Calculated properties

Formula, Symmetry, Case, Method, Remark, Defect formation energy [eV]
ordered AlSb0.25As0.75, "P-43m, cubic", "neutral Al on the As site, 32-atom cell, from the pure elements", MACE-MPA-0+D3(BJ) (machine-learned potential), -, 2.52
Ge2SiN4, "I-42d, tetragonal", "neutral N-site vacancy, 28-atom cell, from the pure elements", r²SCAN, -, 3.75
LaB6, "Pm-3m, cubic", "neutral B self-interstitial, 28-atom cell, B-rich", rSCAN, doubtful: it includes the strain energy of another functional's geometry, 4.30
ordered PtS1.5Te0.5, "P3m1, trigonal", "neutral S on the Te site, 24-atom cell, from the pure elements", PBE+D3(BJ), -, -0.46